According to r2SCAN+rVV10, C8H24F6N7NiP [P-1] has a nearest neighbours (N–H) of 1.01 Å, a nearest neighbours (C–H) of 1.09 Å, a nearest neighbours (N–N) of 1.17 Å, a nearest neighbours (C–N) of 1.47 Å, a nearest neighbours (P–F) of 1.62 Å and a nearest neighbours (Ni–N) of 2.07 Å. According to DFT-r2SCAN, Ta₂VRu₅B₂ [No. 127] has a nearest neighbours (Ru–B) of 2.17 Å, a nearest neighbours (V–Ru) of 2.55 Å and a nearest neighbours (Ta–B) of 2.62 Å. According to DFT-r2SCAN, Cu2Ag5Au5 [C2/m] has a nearest neighbours (Ag–Au) of 2.78 Å, a nearest neighbours (Cu–Au) of 2.79 Å and a nearest neighbours (Ag–Ag) of 2.81 Å. At the DFT-r2SCAN level, NbIrP [P-62m] shows a nearest neighbours (Ir–P) of 2.31 Å and a nearest neighbours (Nb–P) of 2.48 Å.